Simulation summary

With transition-state theory on RPBE with r2SCAN+rVV10's prefactor, we obtain for a single hafnium atom on the (100) face of rhodium (remark: the same calculation in r2SCAN+rVV10 missed its lab check on barriers) a jump rate per path along the easiest diffusion direction at 25 °C of 0.00028 s⁻¹, a jump rate per path along the easiest diffusion direction at 100 °C of 0.41 s⁻¹, a jump rate per path along the easiest diffusion direction at 250 °C of 1700 s⁻¹ and a jump rate per path along the easiest diffusion direction at 400 °C of 170000 s⁻¹.
With transition-state theory on HSE06//r2SCAN+rVV10 with r2SCAN+rVV10's prefactor, we obtain for an isolated Pb adatom on single-layer WSe2 (remark: the same calculation in r2SCAN+rVV10 missed its lab check on barriers) a jump rate per path along the easiest diffusion direction at 25 °C of 1.4e+07 s⁻¹, a jump rate per path along the easiest diffusion direction at 100 °C of 1.1e+08 s⁻¹, a jump rate per path along the easiest diffusion direction at 250 °C of 1.1e+09 s⁻¹ and a jump rate per path along the easiest diffusion direction at 400 °C of 4e+09 s⁻¹.
With transition-state theory on r2SCAN+rVV10, we obtain for a single phosphorus atom on the (111) face of gold (remark: this method missed its lab check on barriers) a jump rate per path along the easiest diffusion direction at 25 °C of 1e+06 s⁻¹, a jump rate per path along the easiest diffusion direction at 100 °C of 2.4e+07 s⁻¹, a jump rate per path along the easiest diffusion direction at 250 °C of 8.5e+08 s⁻¹ and a jump rate per path along the easiest diffusion direction at 400 °C of 6.1e+09 s⁻¹.
With transition-state theory on r2SCAN+rVV10, we obtain for a single W adatom on clean TiC(100) (remark: this method missed its lab check on barriers) a jump rate per path along the easiest diffusion direction at 25 °C of 2.4e-09 s⁻¹, a jump rate per path along the easiest diffusion direction at 100 °C of 5e-05 s⁻¹, a jump rate per path along the easiest diffusion direction at 250 °C of 4.2 s⁻¹ and a jump rate per path along the easiest diffusion direction at 400 °C of 2200 s⁻¹.
With transition-state theory on r2SCAN+rVV10 with PBEsol's prefactor, we obtain for a single manganese atom on the (0001) face of hafnium (remark: this method missed its lab check on barriers; the adatom is metastable, as it's lower once it enters or rearranges the surface; the slab's magnetism may be an artefact) a jump rate per path along the easiest diffusion direction at 25 °C of 1.5e+10 s⁻¹ and a jump rate per path along the easiest diffusion direction at 100 °C of 3.8e+10 s⁻¹.
With transition-state theory on rev-vdW-DF2, we obtain for a single antimony adatom on the chlorine-terminated (111) surface of silicon (one chlorine atom per top-layer atom) (remark: the same calculation in r2SCAN+rVV10 missed its lab check on barriers; a barrier under about 0.01 eV isn't resolved; the adatom is metastable, as it's lower once it enters or rearranges the surface; the prefactor is assumed, and may be tenfold off; only a scale, as the barrier is under 3 kT) a jump rate per path along the easiest diffusion direction at 25 °C of 4.6e+12 s⁻¹, a jump rate per path along the easiest diffusion direction at 100 °C of 6.1e+12 s⁻¹, a jump rate per path along the easiest diffusion direction at 250 °C of 9.1e+12 s⁻¹ and a jump rate per path along the easiest diffusion direction at 400 °C of 1.2e+13 s⁻¹.
Calculations on an isolated Ag adatom on hydroxylated α-Al2O3(0001) with 15.3 bridging OH per nm² with transition-state theory on rev-vdW-DF2 with r2SCAN+rVV10's prefactor (remark: the same calculation in r2SCAN+rVV10 missed its lab check on barriers) yield a jump rate per path along the easiest diffusion direction at 25 °C of 2.5e+08 s⁻¹, a jump rate per path along the easiest diffusion direction at 100 °C of 1.2e+09 s⁻¹, a jump rate per path along the easiest diffusion direction at 250 °C of 7.6e+09 s⁻¹ and a jump rate per path along the easiest diffusion direction at 400 °C of 2.1e+10 s⁻¹.
Calculations on a single hafnium atom on the (110) face of copper with transition-state theory on RPBE with r2SCAN+rVV10's prefactor (remark: the same calculation in r2SCAN+rVV10 missed its lab check on barriers; the adatom is metastable, as it's lower once it enters or rearranges the surface; the adatom is partly embedded, or the surface buckles under it; the prefactor is assumed, and may be tenfold off) yield a jump rate per path along the easiest diffusion direction at 25 °C of 1.4e+08 s⁻¹, a jump rate per path along the easiest diffusion direction at 100 °C of 1e+09 s⁻¹, a jump rate per path along the easiest diffusion direction at 250 °C of 9.5e+09 s⁻¹ and a jump rate per path along the easiest diffusion direction at 400 °C of 3.3e+10 s⁻¹.